DFT results

## Ca<sub>2</sub>BaI<sub>4</sub>Br<sub>2</sub> in C2
PET-MAD-S 1.6 (machine-learned potential) results
Voigt–Reuss–Hill shear modulus: 6.53 GPa
isotropic Young's modulus in the Voigt–Reuss–Hill (VRH) scheme: 17.58 GPa
frequency of the highest optical mode at Γ in the computed cell: 199.6 cm-1
alloy formation enthalpy from the P-31m parent compounds BaCa<sub>2</sub>Br<sub>6</sub> and BaCa<sub>2</sub>I<sub>6</sub>: -0.180 meV atom⁻¹
Poisson's ratio ν<sub>H</sub> in the Hill approximation: 0.346
isotropic aggregate V<sub>P</sub>: 2.691 km s⁻¹

## Sn6O in P-31m
GFN1-xTB (tight binding) results
Voigt–Reuss–Hill shear modulus: 26.30 GPa
isotropic Young's modulus in the Voigt–Reuss–Hill (VRH) scheme: 75.34 GPa
C<sub>11</sub>: 261.8 GPa
C<sub>12</sub>: 153.9 GPa
C<sub>13</sub>: 144.6 GPa
C<sub>33</sub>: 259.6 GPa

## CuAuPtTi in I-4m2
EAM (force field) results
Voigt–Reuss–Hill shear modulus: 42.19 GPa
isotropic Young's modulus in the Voigt–Reuss–Hill (VRH) scheme: 116.9 GPa
C<sub>11</sub>: 197.1 GPa
C<sub>12</sub>: 159.9 GPa
C<sub>13</sub>: 152.9 GPa
C<sub>33</sub>: 199.9 GPa

## CuYSrSe<sub>3</sub> in Cmcm
PET-OMat-S (machine-learned potential) results
Voigt–Reuss–Hill shear modulus: 23.44 GPa
isotropic Young's modulus in the Voigt–Reuss–Hill (VRH) scheme: 60.42 GPa
Poisson's ratio ν<sub>H</sub> in the Hill approximation: 0.289
isotropic aggregate V<sub>P</sub>: 3.842 km s⁻¹
polycrystalline shear wave velocity: 2.094 km s⁻¹
Debye temperature derived from elastic moduli: 238.8 K